crystal	symmetry	method	mean Bader effective charge Q_B of Sr [e]	mean Bader effective charge Q_B of Hg [e]	mean Bader effective charge Q_B of Tl [e]
Sr4HgTl3	I4/mmm	r2SCAN	1.30	-1.23	-1.33